Simulation summary

Crystal, System, Method, Remark, Result
amorphous Al2O3 on amorphous SiO2, mean line of the regular Al atoms inside the amorphous Al2O3 in a stack, HSE06 ΔSCF, one small model of the interface, "core-level Al 2p binding energy (from the valence band maximum of amorphous Al2O3, calibrated to one measured line) 72.06 eV"
Al2O3 on InP(001) (In-term.), mean line of the regular Al atoms inside the amorphous Al2O3 in a stack, PBEsol ΔSCF on HSE06 geometries, one small model of the interface, "core-level Al 2p binding energy (from the valence band maximum of InP, calibrated to one measured line) 73.84 eV"
pair of W(110) electrodes separated by amorphous Al2O3, Al atom (bonded to 3 O at 1.82 to 1.95 Å and 4 W at 2.71 to 3.21 Å; 2.2 Å into the amorphous Al2O3 from the electrode's outer plane) in a stack, PBEsol ΔSCF on r2SCAN geometries, "atoms' shifts narrowly missed their lab check; one small model of the interface; the stack has a lower, rebuilt form; the oxide's binding energies are probably too high", "core-level Al 2p binding energy (from the Fermi level, calibrated to one measured line) 73.74 eV"
(001)-oriented monoclinic HfO2 between (001)-oriented Ti3AlC electrodes, Al atom (bonded to 1 O at 1.87 Å and 8 Ti at 2.76 to 3.04 Å; in the electrode's outer plane) in a stack, PBEsol ΔSCF on r2SCAN geometries, atoms' shifts narrowly missed their lab check; one small model of the interface; the stack's own moments are left out, "core-level Al 2p binding energy (from the Fermi level, calibrated to one measured line) 72.83 eV"
TiN(001)/a-Al2O3/TiN(001) stack with 5.2 extra O atoms per nm², Al atom (bonded to 5 O at 1.76 to 2.00 Å; 2.2 Å from the defect's centre; 4.0 Å into the amorphous Al2O3 from the electrode's outer plane) at an O vacancy (3.9 Å into the amorphous Al2O3 from the electrode's outer plane) in a stack, r2SCAN ΔSCF, "atoms' shifts narrowly missed their lab check; one small model of the interface; the stack has a lower, rebuilt form; the oxide's binding energies are probably too high", "core-level Al 2p binding energy (from the Fermi level, calibrated to one measured line) 74.49 eV"
amorphous Al2O3/amorphous Si3N4 heterostructure, mean line of the regular Al atoms inside the amorphous Al2O3 in a stack, HSE06 ΔSCF, one small model of the interface, "core-level Al 2p binding energy (from the valence band maximum of amorphous Si3N4, calibrated to one measured line) 74.36 eV"
TiN(111)/orthorhombic Hf0.5Zr0.5O2/TiN(111) stack, "added Al atom (bonded to 2 N at 1.98 to 2.29 Å, 2 Ti at 2.98 to 3.10 Å and 2 Zr at 2.99 to 3.12 Å; in the electrode's outer plane that the polarization points towards) at Al on Ti's site (in the electrode's outer plane that the polarization points towards) in a stack", r2SCAN ΔSCF, atoms' shifts narrowly missed their lab check; one small model of the interface; includes a wider rearrangement of the stack; atoms move off their sites; the stack's own moments are left out; the oxide's binding energies are probably too high, "core-level Al 2p binding energy (from the Fermi level, calibrated to one measured line) 73.28 eV"
amorphous Al2O3 between Pt(111) electrodes, Al atom (bonded to 4 O at 1.74 to 1.79 Å; 2.9 Å into the amorphous Al2O3 from the electrode's outer plane) in a stack, LAK ΔSCF on r2SCAN geometries, atoms' shifts narrowly missed their lab check; one small model of the interface; the oxide's binding energies are probably too high, "core-level Al 2p binding energy (from the Fermi level, calibrated to one measured line) 73.63 eV"
In0.5Al0.5As/In0.5Ga0.5As(001) with the In0.5Al0.5As coherently strained to the substrate, mean line of the regular Al atoms inside the In0.5Al0.5As in a stack, PBEsol ΔSCF on HSE06 geometries, one small model of the interface; the alloy is an ordered stand-in, "core-level Al 2p binding energy (from the valence band maximum of In0.5Ga0.5As, calibrated to one measured line) 73.86 eV"
Al2O3 on As-terminated In0.5Ga0.5As(001), mean line of the regular Al atoms inside the amorphous Al2O3 in a stack, HSE06 ΔSCF, one small model of the interface; the alloy is an ordered stand-in, "core-level Al 2p binding energy (from the valence band maximum of In0.5Ga0.5As, calibrated to one measured line) 75.68 eV"
amorphous Al2O3 between Mo(110) electrodes with 6.2 more O per nm², Al atom (bonded to 4 O at 1.72 to 1.83 Å; 5.0 Å into the amorphous Al2O3 from the electrode's outer plane) in a stack, LAK ΔSCF on r2SCAN geometries, "atoms' shifts narrowly missed their lab check; one small model of the interface; the stack has a lower, rebuilt form; the oxide's binding energies are probably too high", "core-level Al 2p binding energy (from the Fermi level, calibrated to one measured line) 75.27 eV"
amorphous Al2O3 between TaN(001) electrodes with 4.8 more O per nm², mean line of the regular Al atoms 3 to 5.5 Å from the metal in the amorphous Al2O3 in a stack, PBEsol ΔSCF on r2SCAN geometries, "one small model of the interface; the stack has a lower, rebuilt form; the oxide's binding energies are probably too high", "core-level Al 2p binding energy (from the Fermi level, calibrated to one measured line) 75.38 eV"